1. clean W(110), reaction MoOCl4 → MoOCl3* + Cl* at a full inhibitor layer of butanal (bound by butanal → C4H7O* + ½ H2; 4.0 per nm²), 1.48 nm² cell, gas at 10 Pa: transition-state theory on optB88-vdW//r²SCAN+rVV10 (remark: not checked against measurements; from a constrained structure, not a true saddle; the adsorbed precursor is ionized, so this holds only at about one per cell; the inhibitors move aside, over an unknown barrier; the top may be a constrained point on the way into the layer; with estimated vibrations) log10[k(400 °C)/s⁻¹] for the adsorbed precursor state reacting 9.9
2. a-SiO2 with an OH site density of 4.1 sites/nm², reaction O-[C3H9Si]* + Ta(NMe2)5 → O-Ta(NMe2)4* + [C3H9Si]NMe2 (Ta(NMe2)5 = pentakis(dimethylamido)tantalum) at a full inhibitor layer of (dimethylamino)trimethylsilane (bound by SiMe3(NMe2) + H* → SiC3H9* + C2H7N; 2.8 per nm²), 1.45 nm² cell, gas at 10 Pa: transition-state theory on ωB97M-V//r²SCAN+rVV10 (remark: not checked against measurements; from a constrained structure, not a true saddle; one patch of a glass that a learned potential made; the slab has a lower form; with estimated vibrations) log10[k(250 °C)/s⁻¹] for the adsorbed precursor state reacting -19.9
3. bare TiN(100) slab, reaction Et2S → C4H9S* + H* (by C-H scission, with the H going to the surface's N; Et2S = diethyl sulfide), 1.16 nm² cell, gas at 10 Pa: transition-state theory on rev-vdW-DF2//r²SCAN+rVV10 (remark: this method missed its lab check on sticking probabilities; with estimated vibrations) log10[k(250 °C)/s⁻¹] for the adsorbed precursor state reacting 3.5
4. amorphous Si3N4 with 4.3 NH2 and 4.3 NH per nm², reaction [C2H3O2]* + Hf(MeCp)2Me(OMe) → Me* + [C2H3O2]Hf(MeCp)2(OMe) (Hf(MeCp)2Me(OMe) = methoxo(methyl)bis(methylcyclopentadienyl)hafnium) at a full inhibitor layer of acetic acid (bound by AcOH + NH2* → C2H3O2* + NH3; 4.3 per nm²), 1.16 nm² cell, gas at 10 Pa: transition-state theory on rev-vdW-DF2//r²SCAN+rVV10 (remark: not checked against measurements; an unconfirmed saddle; its edge-sharing tetrahedra may be unusually reactive; one patch of a glass that a learned potential made; the slab has a lower form; with estimated vibrations) log10[k(250 °C)/s⁻¹] for the adsorbed precursor state reacting -18.2
5. a-HfO2 with an OH site density of 6.7 sites/nm², reaction Ru(tmm)(CO)3 → Ru(tmm)(CO)2* + CO (Ru(tmm)(CO)3 = tricarbonyl(trimethylenemethane)ruthenium) at a full inhibitor layer of butylphosphonic acid (bound by BuPO3H2 + OH* → PC4H10O3* + H2O; 3.3 per nm²), 1.19 nm² cell, gas at 10 Pa: transition-state theory on optB88-vdW//r²SCAN+rVV10 (remark: not checked against measurements; a higher saddle may lie on the way; an unconfirmed saddle; an upper limit; one patch of a glass that a learned potential made; with estimated vibrations) log10[k(250 °C)/s⁻¹] for the adsorbed precursor state reacting -16.9
6. Si(110), with one H on each top Si atom, reaction BuSH → SBu* + H* (by S-H scission, opening one of the surface's Si-Si bonds; BuSH = butanethiol), 1.25 nm² cell, gas at 10 Pa: transition-state theory on rev-vdW-DF2//r²SCAN+rVV10 (remark: this method missed its lab check on sticking probabilities) log10[k(250 °C)/s⁻¹] for the adsorbed precursor state reacting -3.4
7. a-Ta2O5 with an OH site density of 4.7 sites/nm², reaction HfI4 → HfI3* + I*, 1.27 nm² cell, gas at 10 Pa: transition-state theory on rev-vdW-DF2//r²SCAN+rVV10 (remark: this method missed its lab check on sticking probabilities; a lower path may exist; includes a surface proton's move; one patch of a glass that a learned potential made; the saddle covers only part of the step; the slab has a lower form; with estimated vibrations) log10[k(250 °C)/s⁻¹] for the adsorbed precursor state reacting 3.0
8. clean Ru(0001), reaction [C2H5O]* + Ru(chd)(CO)3 → [C2H5O]Ru(chd)(CO)2* + CO (Ru(chd)(CO)3 = tricarbonyl(1,3-cyclohexadiene)ruthenium) at a full inhibitor layer of ethanol (bound by EtOH → C2H5O* + ½ H2; 5.7 per nm²), less one molecule per cell,, 1.57 nm² cell, gas at 10 Pa: transition-state theory on rev-vdW-DF2//r²SCAN+rVV10 (remark: not checked against measurements; from a constrained structure, not a true saddle; the top may be a constrained point on the way into the layer; with estimated vibrations) log10[k(250 °C)/s⁻¹] for the adsorbed precursor state reacting 0.3
9. a-Al2O3 with an OH site density of 7.2 sites/nm², reaction SiMe2(tBu)(NMe2) → SiMe2(tBu)* + NMe2* (SiMe2(tBu)(NMe2) = (tert-butyl)(dimethylamino)dimethylsilane), 1.11 nm² cell, gas at 10 Pa: transition-state theory on ωB97M-V//r²SCAN+rVV10 (remark: r2SCAN+rVV10 missed its lab check on sticking probabilities; a lower path may exist; one patch of a glass that a learned potential made; other bonds change too; the slab has a lower form; with estimated vibrations) log10[k(250 °C)/s⁻¹] for the adsorbed precursor state reacting -9.2
10. wz-CoO(0001) with 5.7 bridging OH nm⁻², as a model of the native oxide on cobalt, reaction [C2H3O2]* + Hf(NMe2)4 → NMe2* + [C2H3O2]Hf(NMe2)3* (Hf(NMe2)4 = tetrakis(dimethylamido)hafnium) at a full inhibitor layer of acetic acid (bound by AcOH + OH* → C2H3O2* + H2O; 5.7 per nm²), less one molecule per cell,, 1.40 nm² cell, gas at 10 Pa: transition-state theory on HSE06-D3(BJ)//r²SCAN+rVV10 (remark: not checked against measurements; from a constrained structure, not a true saddle; other bonds change too; the top may be a constrained point on the way into the layer; with estimated vibrations) log10[k(250 °C)/s⁻¹] for the adsorbed precursor state reacting -15.1
11. bare Mo(110), reaction GaMe3 → GaMe2* + Me* (GaMe3 = trimethylgallium) at a full inhibitor layer of (dimethylamino)trimethylsilane (bound by SiMe3(NMe2) → SiC5H14N* + ½ H2; 2.0 per nm²), less one molecule per cell,, 1.54 nm² cell, gas at 10 Pa: transition-state theory on rev-vdW-DF2//r²SCAN+rVV10 (remark: not checked against measurements; from a constrained structure, not a true saddle; the true top may be higher; with estimated vibrations) log10[k(250 °C)/s⁻¹] for the adsorbed precursor state reacting 10.1
12. hydroxylated monoclinic ZrO2(-111) facet bearing 4.5 bridging OH groups per square nanometer, reaction Ru(tmm)(CO)3 → Ru(tmm)(CO)2* + CO (Ru(tmm)(CO)3 = tricarbonyl(trimethylenemethane)ruthenium) at a full inhibitor layer of 3-hexyne (bound by hexyne + H* → C6H11*; 3.0 per nm²), less one molecule per cell,, 1.33 nm² cell, gas at 10 Pa: transition-state theory on HSE06-D3(BJ)//r²SCAN+rVV10 (remark: not checked against measurements; an unconfirmed saddle; the reference layer relaxed to a lower form; with estimated vibrations) log10[k(250 °C)/s⁻¹] for the adsorbed precursor state reacting -6.5
13. clean Cu(111), reaction iPrOH → C3H7O* + H* (by C-H scission; iPrOH = isopropanol), 0.88 nm² cell, gas at 10 Pa: transition-state theory on optB88-vdW//r²SCAN+rVV10 (remark: r2SCAN+rVV10 missed its lab check on sticking probabilities; a structure isn't fully relaxed; with estimated vibrations) log10[k(250 °C)/s⁻¹] for the adsorbed precursor state reacting 0.8